{"formula": "a-InGaZnO4 obtained at a quenching rate of 270 K ps⁻¹", "case": "O atom (bonded to 1 In, 1 Ga and 2 Zn; 3.17 Å from the defect) at interstitial H (charge -1; as a hydroxyl; nearest metals In at 2.4 Å, In at 2.6 Å, Zn at 2.6 Å, Zn at 2.8 Å and Ga at 2.9 Å)", "xc": "HSE06 on r2SCAN geometries", "remark": "such values missed their lab check; a learned potential made the glass; it may ionize in a larger cell; metals trap two of the electrons, and in HSE06 such forms are almost never as stable as charge +1; includes a lasting rearrangement of the glass", "quadrupole coupling C_Q of ¹⁷O [MHz]": -3.42}
{"formula": "amorphous ternary oxide containing indium and gallium in a mole ratio of 1 to 5", "case": "O atom (bonded to 3 Ga; 2.93 Å from the defect) at an O vacancy holding two H (charge +2; as one H on metal and a hydroxyl; the missing O was bonded to 1 In and 2 Ga; nearest metals Ga at 1.8 Å, Ga at 1.9 Å, In at 2.5 Å, Ga at 3.2 Å and Ga at 3.6 Å)", "xc": "LAK on r2SCAN geometries", "remark": "such values missed their lab check; a learned potential made the glass", "quadrupole coupling C_Q of ¹⁷O [MHz]": 5.55}
{"formula": "amorphous ternary oxide containing gallium and zinc in a mole ratio of 2 to 1", "case": "O atom (bonded to 2 Ga and 1 Zn; 2.76 Å from the defect) at interstitial H (charge +1; as a hydroxyl; nearest metals Ga at 2.3 Å, Ga at 2.5 Å, Ga at 2.5 Å, Ga at 2.7 Å and Zn at 2.8 Å)", "xc": "LAK on r2SCAN geometries", "remark": "such values missed their lab check; a learned potential made the glass; includes a lasting rearrangement of the glass", "quadrupole coupling C_Q of ¹⁷O [MHz]": 4.78}